Computed values

According to CHGNet 0.3.0 (machine-learned potential), vacancy-ordered double perovskite Cs2TeCl6 in No. 225 (under biaxial strain of -1% in the (001) plane) has an E_strain of 0.234 meV/atom and an average of the two in-plane principal stresses (tension taken as positive) of -0.111 GPa.
According to PET-OMat-S (machine-learned potential), Sn3GeTe3Se in R3m (-3% biaxial strain in the (0001) plane) has an E_strain of 6.831 meV/atom and an average of the two in-plane principal stresses (tension taken as positive) of -1.204 GPa.